Simulation summary

| compound | space group | theory | remark | formation energy from the elements [eV atom⁻¹] |
|---|---|---|---|---|
| Cu2CdS4 | I41/a | SevenNet-l3i5 (machine-learned potential) | doubtful: it relaxed to a cell whose proportions differ from the given one's by over 8% | -0.12 |